{"compound": "SbSiSe3", "space_group": "R-3", "method": "r2SCAN+rVV10", "G [GPa]": 15, "Young's modulus [GPa]": 38}